| crystal | symmetry | case | functional | remark | result | experimental value |
|---|---|---|---|---|---|---|
| tetragonal Au₂NbTa₂ | No. 139 | - | r²SCAN | - | net magnetic moment μ 0.00 Bohr magnetons per atom | - |
| cubic F₄₈PS₇ | No. 229 | - | rev-vdW-DF2 | the magnetic order is undecided | highest magnetic moment on any atom 0.14 μ_B; saturation magnetization 0.01 T; spin polarization ratio at the Fermi energy (absolute value) 81 % | - |
| tetragonal ordered Mg₀.₂₅Hg₀.₅Zn₀.₂₅Te | No. 121 | face: (0 0 1) | r2SCAN+rVV10 | - | surface energy of the most stable (001) termination 0.27 J m⁻² | - |
| (1 1 2)-oriented orthorhombic B₄TaW₂ surface | No. 71 | - | r²SCAN | - | γ_surf 2.12 J m⁻² | - |
| PbGeS3 | P21/c | - | r2SCAN+rVV10 | - | net magnetic moment μ 0.00 Bohr magnetons per atom | - |
| LuNi2Ge2 | I4/mmm | (103) surface, no spin | r2SCAN+rVV10 | - | E_vac − EF 4.43 eV | - |
| trigonal In₂Mg₇ | No. 162 | - | r²SCAN | - | ΔHf -0.05 eV per atom | - |
| monoclinic BaFO₃P | No. 14 | - | an estimate of Ce³⁺'s light (r2SCAN+U ΔSCF and a learned potential's force constants, scaled to measurement) | - | estimated Eem (Ce³⁺, 5d→4f) 4.07 eV | - |
| Ag4CdGe2S7 | Cc | - | HSE06 with spin-orbit coupling where it matters, averaged at 300 K, over all directions | - | average hole effective mass (HSE06) 1.89 m₀ | - |
| (101̄1)-oriented hexagonal GeKP surface | No. 186 | - | r2SCAN+rVV10 | may be polar | γ_surf 0.67 J m⁻² | - |
| rhombohedral Bi₂GeTe₄ | No. 166 | - | r2SCAN+D4 | - | D_calc 7.24 g cm⁻³; decomposition energy ΔEd (compound minus competing phases) 27 meV atom⁻¹ | density = 7.54 g/cm³ (hexagonal) |
| rhombohedral AgBr₆GdNa₂ | No. 148 | - | r2SCAN+rVV10 | the magnetic order is undecided | highest magnetic moment on any atom 6.97 μ_B; saturation magnetization 0.28 T; FM stabilisation energy against the most favourable competing order 0.0 meV per magnetic atom | - |
| rhombohedral C₃Dy₂Fe₁₇ | No. 166 | - | r²SCAN | - | D_calc 7.95 g cm⁻³; decomposition energy ΔEd (compound minus competing phases) 46 meV atom⁻¹; N(EF) 0.51 per eV per atom | - |
| (3 1 0)-oriented cubic GaNY₃ surface | No. 221 | - | r²SCAN | - | γ_surf 1.40 J m⁻² | - |
| orthorhombic AlCo₂Y₂ | No. 71 | - | PBEsol | - | ΔHf -0.38 eV per atom | - |
| (21̄1̄6)-oriented rhombohedral F₆Se surface | No. 148 | - | r2SCAN+rVV10 | - | γ_surf 0.12 J m⁻² | - |